Formula; Symmetry; System; Functional; Remark; Result
clean (0001)-oriented α-Al₂O₃ surface; -; "C atom (bonded to 3 H and N; one of 6 alike) of intact adsorbed Al(NMe2)3, adsorbate coverage of 0.73 per nm²"; PBEsol ΔSCF on r²SCAN+rVV10 geometries; "its lab check passed, but had no case like this; partly dissociated, with a bond stretched by over 18%"; core-level C 1s binding energy (from the vacuum level of the adsorbate-free surface, calibrated to one measured line) 290.58 eV
V_N near the interface of coherently strained Al₀.₅Ga₀.₅N on GaN(0001); -; 1.5 Å deep on the Al₀.₅Ga₀.₅N side of interface 2 with N-polar (0001̄) GaN, 2 Al + 2 Ga neighbours; HSE06; "one site in one model; this method missed its lab check"; "vertical level above valence band of GaN (charge 0 to +1) 2.40 eV; relaxation energy after the vertical transition (charge 0 to +1) 0.79 eV; mass-weighted displacement ΔQ between the charge states (+1/0) 2.7 amu^½ Å"
TiSi2; Fddd; randomly placed Ni atoms on Ti sites, 11.9 per 100 lattice sites, or 36% of the Ti sites; LDA on PBEsol geometries; -; density of states at the Fermi level 0.39 states/(eV atom)
unmodified GaN (101̄0) surface; -; ordered monolayer of the amine C12H27N (R-NH2 → RNH2*, R = dodecyl), 1-molecule cell, 3.04 molecules/nm²; rev-vdW-DF2; "this kind of calculation missed its lab check; such tilts were far too large; protons moved, so the layer isn't quite the equation's product"; tilt of the tails from the surface normal 59 degrees
HfZrO₄; P1̄, No. 2; cobalt interstitial (Coᵢ), atomically ordered alloy; r2SCAN; -; "Bader charge of the Co atom (defect charge +4) 1.54 e; Bader charge of the Co atom (defect charge +3) 1.39 e; Bader charge of the Co atom (defect charge +2) 1.09 e; Bader charge of the Co atom (defect charge 0) 0.45 e; Bader charge of the Co atom (defect charge -1) 0.10 e"
AlAs (F-43m) with Si on 6.25% of the As sites (1.4×10²¹ cm⁻³); -; periodic array of neutral dopants, at the undoped r2SCAN lattice, no spin-orbit coupling; HSE06 on r²SCAN geometries; not checked against measurements; "shift of the valence band edge on doping (aligned at the host's cores) 0.252 eV; spectral weight kept by the valence band edge 87 %; share of the valence band edge on Si 12 %; shift of the conduction band edge on doping (aligned at the host's cores) 0.054 eV; spectral weight kept by the conduction band edge 99 %; share of the conduction band edge on Si 2.0 %"
OsAl; Pm-3m; Co on Al's site; r2SCAN; -; "Bader charge of Co 0.44 e; magnetic moment of Co 2.05 μB; relaxation volume -1.3 Å³; shortest Co-Os distance 2.56 Å; shortest Co-Al distance 3.01 Å"
the sublimation 1/2 Ga2(tBu)4(CH5N2)2(s) → GaC9H23N2(g) (CH5N2 has SMILES C[N-]N); -; molecular crystal, space group P21/c, 2 formula units per primitive cell, hypothetical packing copied from the Al analogue, an ordered model of a disordered crystal; rev-vdW-DF2; "this method missed its lab check on differences between like compounds; this functional's sublimation energies depend on the pseudopotentials"; "static sublimation energy (no vibrations) 143.4 kJ/mol; sublimation enthalpy at 298 K 139.5 kJ/mol"
wurtzite AlN; -; vanadium on the aluminum site, charge +1, spin 1/2, about Cs symmetry, nucleus: N with 1 V at 1.91 Å and 3 Al at 1.92 to 1.93 Å, 1.91 Å from the atom with the most spin, mean of 3 alike; DD-PBE0 on HSE06 geometries; sensitive to the k-mesh; "isotropic ¹⁴N hyperfine coupling a -3.73 MHz; axial ¹⁴N hyperfine coupling b (A∥ = a + 2b) 1.58 MHz; quadrupole coupling eQVzz/h of ¹⁴N -0.44 MHz; net spin on the atom (in its Voronoi cell) 0.004 electrons"
(101) surface of α-cristobalite SiO₂ with 4.9 Q³ silanols/nm²; -; "band of the bend of OH bonded to Hf and Zr (the lower in wavenumber of 2 such; one mode per cell) at the reacting site after the step Hf-O-H* + Zr(NMe2)4 → Hf-O-Zr(NMe2)3* + HNMe2 (earlier: HfCl4 binds at O-H and loses Cl as HCl, then H2O replaces the grafted group's Cl with OH, releasing HCl (three times)), in-plane cell area of 1.6 nm²"; r²SCAN+rVV10; the product may have lower forms; share of the named motion in the band 79 %
single Sb adatom on the Zr(0001) surface; -; -; PBEsol; -; "distance to the nearest Zr atom (at its lowest site) 2.85 Å; height above the clean surface's outermost atom (at its lowest site) 1.97 Å; magnitude of its Hirshfeld spin moment (at its lowest site) 0.00 μB"
Zr–O cleavage reaction Zr(OSiH₃)₂(OH)–OSiH₃ + H₂O₂ in water (zirconium silicate cluster model, O–O bond unbroken); -; microsolvated by 3 extra waters, 1 mol/L etchant, metal binds the entering ligand first; ωB97M-V/C-PCM//B3LYP-D4; "this method missed its lab check; includes the metal's uptake of water; the metal may hold too few waters; forms with a further bridge, which can be much lower, were left out"; "Gibbs energy of the third intermediate relative to the separated reactants (with the bond whole and a new group other than water on the metal, 25 °C) -28.5 kJ/mol; Gibbs energy of the fourth transition state relative to the separated reactants (Zr-O breaks, 25 °C) 11.4 kJ/mol; Gibbs energy of the product complex relative to the separated reactants (25 °C) -16.4 kJ/mol"
vitreous As₂Se₃; -; one H2O molecule, site of lowest insertion energy in one supercell, nearest atom of the unperturbed glass 2.62 Å from its center, tightest contact H–Se 2.44 Å; PBE0-D3(BJ) on r²SCAN+rVV10 geometries; "not checked against measurements; a learned potential made the glass"; solution energy (from the free gas, negative if bound) -0.51 eV
Al(iPr-amd)(CH₃) adsorbate on the Al-terminated (101̄1) surface of Ni₂Al₃; -; iPr-amd: N,N'-diisopropylacetamidinate; rev-vdW-DF2; this method missed its lab check; formation energy (against Al(s), CH4(g), NH3(g) and H2(g)) 4.25 eV
the aqueous cleavage of the Si-C bond of Si(OH)2F-CH3 (a cluster model of a low-k organosilicate) by H3PO4; -; 3 further explicit waters, etchant at 1 mol/L, associative path; LC-ωPBE-D3(BJ)/SMD//B3LYP-D4; "this method missed its lab check; the change with temperature is unreliable"; "log10 of the Eyring rate per bond in s⁻¹ (80 °C, 1 mol/L of etchant) -13.3; log10 of the Eyring rate per bond in s⁻¹ (160 °C, 1 mol/L of etchant) -10.6"
H-substituted rutile GeO₂ (P42/mnm) ([H] = 1.5×10²¹ cm⁻³, 2.08% of O sites); -; periodic charge-neutral doping, pristine r2SCAN lattice constants, SOC not included; r2SCAN; "not checked against measurements; one dopant per cell can't show mixed charge states"; number of free electrons per dopant 1
bare W(110); -; reaction AlMe2(OiPr) → AlMe(OiPr)* + Me* (dissociative adsorption), 1.13 nm² cell; r²SCAN+rVV10; "this method missed its lab check on barriers; no saddle was found; the barrier from the intact adsorbed state is unknown"; activation barrier (from the start of the path) 0.00 eV
Si dangling bond back-bonded to three Si atoms near the HfO₂/Si(001) interface; -; 0.6 Å into the Si from interface 1, the upper (001) face of Si against HfO2, total charge 0, reaction: Si-H + HF → Si-F + H2; HSE06; "one path at one site in one model; an end point may not be fully relaxed; the path dips below its end; not checked against measurements"; energy of the final state relative to the neutral passivated site alone and HF in the gas -0.12 eV
bare Ti(0001); -; ordered monolayer of the carboxylic acid C7H6O2 (R-COOH → RCOO* + ½ H2, R = phenyl), 3.85 molecules per nm², 2 per cell; optB88-vdW on rev-vdW-DF2 geometries; "not checked against measurements; r2SCAN+rVV10's magnetism here may be an artefact; noisy by about 0.05 eV"; work function of the uncoated surface 4.58 eV
hexagonal La₂O₃(0001) hydroxylated to 10.0 OH groups/nm²; -; "surface O atom (bonded to 2 H and 2 La; donating an H bond to F, donating an H bond to O; 0.2 Å above the adsorbate-free surface's top heavy atom) beside intact adsorbed MoF6, adsorbate coverage of 0.83 per nm²"; r²SCAN ΔSCF on r²SCAN+rVV10 geometries; "its lab check passed, but had no case like this; one of several forms of this termination; the surface is metastable, as it has a lower form; the substrate's O line converged slowly; a bond of the surface opens; a little less sure, as it converged slowly"; "core-level O 1s binding-energy shift (relative to the substrate's own line) 4.35 eV; final-state (screening) part of the O 1s shift (relative to the substrate's own line) 2.01 eV"
reaction Ir(MeCp)(chd)* + O* → Ir(cyclo[CH2CHCHCHCHCH])(MeCp)* + OH* on Ir(111); -; chd: 1,3-cyclohexadiene; harmonic transition-state theory on optB88-vdW//rev-vdW-DF2; "the same calculation in rev-vdW-DF2 missed its lab check on barriers; an adsorbate's ring lies on the surface, and has nearly left its metal"; log10 of the backward rate constant in s⁻¹ (300 °C, per site at unit coverages) -15.6
a-Ga-Zn-O (cation ratio Ga:Zn = 1:1); -; "O atom (bonded to 2 Ga and 2 Zn; 2.88 Å from the defect) at an O vacancy (charge 0; the missing O was bonded to 2 Ga and 1 Zn; nearest metals Ga at 1.5 Å, Ga at 1.7 Å, Zn at 2.5 Å, Ga at 3.5 Å and Ga at 3.8 Å)"; r2SCAN; "not checked against measurements; a learned potential made the glass; with the core hole its sign may differ"; "initial-state O 1s binding-energy shift (relative to its element's mean in the defect-free film) 0.18 eV; initial-state O 1s binding-energy shift (relative to the same atom without the defect) 0.14 eV"
TiSi; Pnma, No. 62; hafnium diffusing by the vacancy mechanism, on the Ti site, paired with a V_Ti, axes b < c < a, rich limits from the pure elements or spontaneous vacancy formation, competing phases ignored; optB86b-vdW on r²SCAN geometries; "the same calculation in r2SCAN missed its lab check; diffusion in real samples may be far faster"; "activation energy of diffusion with equilibrium vacancies (Ti-rich) 6.64 eV; activation energy of diffusion with equilibrium vacancies (Si-rich) 5.09 eV"
dangling bond of N3≡Ga• type near the Al₀.₂₅Ga₀.₇₅N(0001)/Al₂O₃ interface; -; 0.9 Å into the Al0.25Ga0.75N from interface 1, the Ga face, (0001), of Al0.25Ga0.75N against Al2O3, total charge 0, reaction: among the atoms of Ga-F + H2O, a step that breaks Ga-F, O-Al, Al-F and O-H and forms O-H, Al-O and Al-F; HSE06; "one path at one site in one model; a more direct path may be much lower; not checked against measurements"; reverse barrier 1.07 eV
CHCCHCHCHCC on Rh(100); -; -; rev-vdW-DF2; this method missed its lab check; formation energy (against CH4(g) and H2(g)) 5.94 eV
anatase TiO₂; -; cobalt on the titanium site (Co_Ti), charge -1, spin 2, about Cs symmetry, nucleus: Co with 6 O at 1.88 to 2.09 Å, part of the defect and with the most spin; HSE06; "transition-metal guests' couplings missed their lab check; the orbital term is left out, and may be large"; "isotropic ⁵⁹Co hyperfine coupling a -165 MHz; axial ⁵⁹Co hyperfine coupling b (A∥ = a + 2b) 47.9 MHz"
baddeleyite-type HfO₂; -; carbon–tantalum complex (C_O–Ta_Hf), charge 0, spin 1/2, on the O site with 4 Hf at a mean 2.20 Å, about C1 symmetry, nucleus: O with 3 Hf at 2.14 to 2.24 Å and 1 Ta at 2.22 Å, 2.53 Å from the atom with the most spin; DD-PBE0 on HSE06 geometries; this charge is never the stable one; "isotropic ¹⁷O hyperfine coupling a -26.8 MHz; axial ¹⁷O hyperfine coupling b (A∥ = a + 2b) -10.0 MHz; quadrupole coupling eQVzz/h of ¹⁷O -1.47 MHz; net spin on the atom (in its Voronoi cell) 0.062 electrons"
Be and Hf co-doped wurtzite AlN (12.5% and 12.5% of cation sites, respectively); -; stress-free, one Al₃₆Be₆Hf₆N₄₈ SQS, homogeneous ferroelectric reversal along the path through the layered-hexagonal nonpolar reference; LDA; not checked against measurements; "switching barrier 135.0 meV per formula unit; energy of the reversed state relative to the start, with the dopants left in place -2.6 meV per formula unit; spontaneous polarization (half the charge switched along c) 122.4 μC/cm²"
Ge₄Se₃S; P1̄, No. 2; silicon interstitial (Siᵢ), atomically ordered alloy; DD-RSH-CAM; "a lower state may be missing; this method missed its lab check"; "transition level above valence band (+2/0) 0.69 eV; transition level below conduction band (+2/0) 0.72 eV; transition level above valence band (0/-2) 0.73 eV; transition level below conduction band (0/-2) 0.69 eV"
a-Ga-Zn-O (cation ratio Ga:Zn = 1:5); -; "O atom (bonded to 4 Zn; 3.42 Å from the defect) at interstitial H (charge -1; as H on metal; nearest metals Zn at 1.7 Å, Zn at 1.8 Å, Zn at 2.8 Å, Zn at 3.3 Å and Zn at 3.4 Å)"; LAK on r²SCAN geometries; "such values missed their lab check; a learned potential made the glass; usually not the lowest form at this charge"; quadrupole coupling C_Q of ¹⁷O -2.69 MHz
RhSi; Pnma, No. 62; potassium diffusing by the vacancy mechanism, Si sublattice, paired with V_Si, lattice parameters b < a < c; optB86b-vdW on r²SCAN geometries; the same calculation in r2SCAN missed its lab check; activation energy of diffusion at a fixed vacancy concentration 0.68 eV
MoS2; P63/mmc; 2H polytype, in tension along [10-10], other stresses relaxed; r²SCAN+rVV10; -; "transverse strain (along [-12-10], at 15% tensile strain) -3.1 %; transverse strain (along [-12-10], at 17.5% tensile strain) -3.5 %; transverse strain (along [-12-10], at 20% tensile strain) -3.9 %; transverse strain (along [-12-10], at 22.5% tensile strain) -4.3 %; transverse strain (along [-12-10], at 25% tensile strain) -4.6 %; transverse strain (along [-12-10], at 27.5% tensile strain) -4.8 %"